r2SCAN meta-GGA predicts that Nb5S4 in #87 has a shear modulus of 66 GPa and a Young's modulus of 171 GPa.

r²SCAN+rVV10 predicts that BeCrV5B7As2O32 in #3 has a net magnetic moment of 0.0 μB/atom.

r²SCAN+rVV10 predicts that TaS2 in P-62c has a barrier to sliding of 0.40 meV/Å² and a barrier to sliding, at the harder gap if there are two of 0.40 meV/Å².

r2SCAN meta-GGA predicts that Sr15LaBiCr15O64 in #81 has a density of 4.29 g/cm³, an energy above competing phases of 32 meV/atom and a cohesive energy of 5.26 eV/atom.